{"formula": "NiPtCu", "sg": "I4mm", "xc": "r2SCAN", "theoretical density [g/cc]": 13.97, "E_compound − E_competing phases [meV atom⁻¹]": 87, "cohesion energy [eV atom⁻¹]": 4.79, "D(E_F) [per eV per atom]": 0.93}
{"formula": "(1 0 0)-oriented LiScCo₂Pd₂Sn₂ surface", "sg": "P4mm", "xc": "r2SCAN", "surface energy γ [J m-2]": 1.27}
{"formula": "(0 0 1)-oriented Ba₃Sn₄Ge₂ surface", "sg": "Pnma", "xc": "r2SCAN", "ionization energy [eV]": 3.23}
{"formula": "PtInSi2", "sg": "P21/m", "xc": "r2SCAN", "average volume per atom [Å³ per atom]": 18.9}
{"formula": "Mg₂Pd₃F₁₅", "sg": "P1̄", "xc": "HSE06", "calculated E_gap [eV]": 2.61}
{"formula": "Li2MoTe3", "sg": "C2/m", "xc": "r2SCAN", "ΔE_f [eV atom⁻¹]": -0.55}
{"formula": "La₂CuGaO₆", "sg": "R32", "xc": "r2SCAN+U", "average volume per atom [Å³ per atom]": 11.7}
{"formula": "Mo₉O₂₆Cl₂", "sg": "Cm", "xc": "HSE06", "calculated E_gap [eV]": 2.62}
{"formula": "Li₂Y₂FeS₅", "sg": "P2₁/m", "xc": "r2SCAN", "theoretical density [g/cc]": 3.32, "E_compound − E_competing phases [meV atom⁻¹]": 33, "cohesion energy [eV atom⁻¹]": 4.86}
{"formula": "(1 2 0)-oriented Ca₂RhO₅ surface", "sg": "Pna2₁", "xc": "r2SCAN", "surface energy γ [J m-2]": 0.86}
{"formula": "Al2VO4", "sg": "P-3m1", "xc": "r2SCAN+U", "rigidity modulus [GPa]": 110, "Young's modulus E [GPa]": 280}
{"formula": "ZrNb₃Mn₆Si₂", "sg": "P3m1", "xc": "r2SCAN", "K_0 [GPa]": 127}